r²SCAN predicts that Ba1 Cu5 Ga2 [Immm] has a plasma frequency of 5.04 eV, a rms Fermi velocity of 6.13 ×10⁵ m/s, a resistivity times mean free path of 12.6 ×10⁻¹⁶ Ω m², a lowest plasma frequency of 3.93 eV, a highest plasma frequency of 6.06 eV and a resistivity times mean free path along best axis of 8.68 ×10⁻¹⁶ Ω m².
r²SCAN+U predicts that Co4 Cu3 O12 Zn1 [Im-3] has a plasma frequency of 1.53 eV, a rms Fermi velocity of 1.56 ×10⁵ m/s, a resistivity times mean free path of 34.2 ×10⁻¹⁶ Ω m² and a spin polarisation of current of -33 %.